Calculated properties

We ran G0W0@ωB97X-D3(BJ)//ωB97X-D3(BJ) on gaseous MoF5(SMe) (name: pentafluoro(methanethiolato)molybdenum) (remark: not checked against measurements) and found that its binding energy of the occupied level numbered 13 from the HOMO, degenerate sets counted once is 16.1 eV, its binding energy of the occupied level numbered 14 from the HOMO, degenerate sets counted once is 16.6 eV, its binding energy of the occupied level numbered 15 from the HOMO, degenerate sets counted once is 17.2 eV, its binding energy of the occupied level numbered 16 from the HOMO, degenerate sets counted once is 17.7 eV, its binding energy of the occupied level numbered 17 from the HOMO, degenerate sets counted once is 17.7 eV and its binding energy of the occupied level numbered 18 from the HOMO, degenerate sets counted once is 18.4 eV. When the open ledge with line direction [1-100] on the (0001)-oriented surface of titanium (Ti) (#194) (stepped (11-29) face without reconstruction, monolayer steps, 6.5 Å terrace width, two alternating step edges averaged) is calculated with r2SCAN+rVV10 on rescaled PBEsol geometries (remark: run without spin, though a magnetic state lies lower; such dipoles came out smaller than the few measured ones), the step dipole moment per repeat unit (positive when it reduces the work function) is 0.789 D. We ran r2SCAN ΔSCF on a Ga atom (neighbours O at 1.88, 1.93, 1.97, 2.00, 2.02 and 2.22 Å; nearest metal Ga at 2.96 Å) in amorphous In-Ga-Zn oxide (In:Ga:Zn = 5:1:3) (defect-free, quenched sample 6) (remark: not checked against measurements; a learned potential made the glass) and found that its ΔBE(Ga 2p) relative to the Ga mean in the defect-free film is -0.18 eV. When an additional Ar atom in a-TiSi (in one cell, at the highest saddle of the easiest endless path, with nearby atoms Ti 2.31, Ti 2.33, Ti 2.38, Ti 2.52, Ti 2.92 Å away, without zero-point energy) is calculated with PBEsol on rescaled r2SCAN geometries (remark: not checked against measurements; a most stable site has a host atom moved to another place, and a lower one may have been missed; for H in metallic glasses such barriers are mostly above the measured ones; a learned potential made the glass), the diffusion activation energy ED is 3.00 eV.